Computed values

Compound & Space group & System & Method & Remark & Result \\
\hline
Ag-Cu-Sn compound AgCu5Sn2 & #6 & -0.5% (001) biaxial strain & SevenNet-0 (machine-learned potential) & - & energy relative to the unstrained cell 0.233 meV/atom; mean in-plane stress, positive in tension -0.480 GPa \\
SnSi3Ge4 & Amm2 & +1.2% biaxial strain in the (010) plane & GFN1-xTB (tight binding) & - & energy relative to the unstrained cell 2.721 meV/atom; mean in-plane stress, positive in tension 1.504 GPa \\
ordered Sn0.5Si0.5C & #115 & +3% (110) biaxial strain & MACE-MPA-0 (machine-learned potential) & - & energy relative to the unstrained cell 17.09 meV/atom; mean in-plane stress, positive in tension 6.677 GPa \\
ordered Cd0.4Hg0.4Zn0.2Te & #160 & +1.5% (0001) biaxial strain & GGA-PBE & - & energy relative to the unstrained cell 3.012 meV/atom; mean in-plane stress, positive in tension 0.965 GPa \\
Sn4Ge7Si & #156 & +1.6% biaxial strain in (0001), no Poisson relaxation & LDA & doubtful & energy relative to the unstrained cell 5.616 meV/atom \\
ordered In0.25Ga0.5Al0.25P & #6 & +1.5% biaxial strain in (010), no Poisson relaxation & CHGNet 0.3.0 (machine-learned potential) & - & energy relative to the unstrained cell 4.489 meV/atom; mean in-plane stress, positive in tension 2.123 GPa \\
In2NAs & Pmn21 & +1.2% biaxial strain in the (001) plane & GGA-PBE & doubtful & energy relative to the unstrained cell 2.076 meV/atom \\
Ba2SbI & #123 & +2.4% biaxial strain in (001), no Poisson relaxation & PET-OMAD-S (machine-learned potential) & - & energy relative to the unstrained cell 9.746 meV/atom; mean in-plane stress, positive in tension 1.400 GPa \\
BiSb3Se2Te4 & #8 & -1.6% (001) biaxial strain & GGA-PBEsol & - & energy relative to the unstrained cell 2.939 meV/atom; mean in-plane stress, positive in tension -0.974 GPa \\
Na2IrO3 & C2/m & +1.5% uniaxial strain along [100] & SevenNet-l3i5 (machine-learned potential) & - & energy relative to the unstrained cell 1.057 meV/atom; uniaxial stress, positive in tension 1.942 GPa \\
TiGeO4 & #65 & -2% (100) biaxial strain & GGA-PBE & - & energy relative to the unstrained cell 15.38 meV/atom; mean in-plane stress, positive in tension -12.09 GPa \\
ordered GaSe0.25S0.75 & - & 2D form, -1.6% in-plane uniaxial strain perpendicular to the shortest lattice vector & LDA & - & energy relative to the unstrained cell 1.975 meV/atom; uniaxial stress, positive in tension -1.281 N/m \\
Hg2SSe & P3m1 & +2.4% biaxial strain in the (0001) plane, other dimensions held & LDA & - & energy relative to the unstrained cell 12.85 meV/atom; mean in-plane stress, positive in tension 3.075 GPa \\
BaHI & #129 & under +1.12% shear between [100] and [001] & PET-OMAD-S+D3(BJ) (machine-learned potential) & - & energy relative to the unstrained cell 0.203 meV/atom; shear stress 0.225 GPa \\
ordered In0.75Ga0.25P0.25As0.75 & #25 & -3% (001) biaxial strain & PBE+D3(BJ) & - & energy relative to the unstrained cell 13.69 meV/atom; mean in-plane stress, positive in tension -2.772 GPa \\
yttrium nickel bismuth antimonide (Y2Ni2BiSb) & #160 & -1.5% (0001) biaxial strain & PET-OMat-S (machine-learned potential) & - & energy relative to the unstrained cell 5.362 meV/atom; mean in-plane stress, positive in tension -2.602 GPa \\
nickel tin antimonide (Ni3Sn2Sb2) & #8 & -0.8% (001) biaxial strain & PET-OMat-S (machine-learned potential) & - & energy relative to the unstrained cell 1.078 meV/atom; mean in-plane stress, positive in tension -1.181 GPa \\
ordered PbHf0.5Ti0.5O3 & #87 & -1.6% (001) biaxial strain & GGA-PBEsol & - & energy relative to the unstrained cell 6.689 meV/atom; mean in-plane stress, positive in tension -5.019 GPa \\
ordered Sc0.8In0.2N & #87 & -2.4% biaxial strain in (100), no Poisson relaxation & GGA-PBE & doubtful & energy relative to the unstrained cell 21.75 meV/atom \\
Ga5AlP6 & P3m1 & +6.75% shear strain between [0001] and [1-100] & PET-OMAD-S (machine-learned potential) & - & energy relative to the unstrained cell 10.70 meV/atom; shear stress 2.487 GPa \\
ordered InGa0.5Al0.5O3 & #146 & uniaxially strained by +2.25% along [0001] & GGA-PBE & - & energy relative to the unstrained cell 3.833 meV/atom; uniaxial stress, positive in tension 5.125 GPa \\
ordered InP0.5Sb0.5 & #166 & +3% (0001) biaxial strain & PET-OMat-S (machine-learned potential) & - & energy relative to the unstrained cell 6.349 meV/atom; mean in-plane stress, positive in tension 1.576 GPa \\
ordered SrZr0.5Ti0.5O3 & #87 & uniaxially strained by -2.25% along [110] & GGA-PBEsol & - & energy relative to the unstrained cell 5.770 meV/atom; uniaxial stress, positive in tension -6.292 GPa \\
BaLiAgGeSe4 & #82 & uniaxially strained by +2% along [001] & GGA-PBEsol & - & energy relative to the unstrained cell 0.879 meV/atom; uniaxial stress, positive in tension 0.544 GPa \\
Na3Cl2Br & #187 & +3% biaxial strain in (0001), no Poisson relaxation & r²SCAN & - & energy relative to the unstrained cell 6.508 meV/atom; mean in-plane stress, positive in tension 1.728 GPa \\
half-Heusler TiCoSb & - & -3% biaxial strain in (111), no Poisson relaxation & GGA-PBEsol & - & energy relative to the unstrained cell 37.16 meV/atom; mean in-plane stress, positive in tension -12.65 GPa \\
CdZnAsI & R3m & -2% biaxial strain in the (0001) plane & GGA-PBEsol & - & energy relative to the unstrained cell 8.398 meV/atom; mean in-plane stress, positive in tension -2.186 GPa \\
CdZrCSe & #156 & uniaxially strained by -2% along [0001] & PBE+D2 & - & energy relative to the unstrained cell 2.179 meV/atom; uniaxial stress, positive in tension -1.588 GPa \\
rocksalt GdS & - & +1.5% (11-20) biaxial strain & SevenNet-0 (machine-learned potential) & - & energy relative to the unstrained cell 3.807 meV/atom; mean in-plane stress, positive in tension 1.825 GPa \\
ordered LiTa0.5Nb0.5O3 & #146 & +1.5% (0001) biaxial strain & MACE-MPA-0 (machine-learned potential) & - & energy relative to the unstrained cell 3.162 meV/atom; mean in-plane stress, positive in tension 3.002 GPa \\
ordered In0.4Ga0.4Al0.2N & #44 & +2% biaxial strain in (001), no Poisson relaxation & GFN1-xTB (tight binding) & - & energy relative to the unstrained cell 6.978 meV/atom; mean in-plane stress, positive in tension 3.743 GPa \\
rubidium copper oxide (Rb3CuO2) & #167 & under +0.75% shear between [0001] and [11-20] & GGA-PBE & - & energy relative to the unstrained cell 0.043 meV/atom \\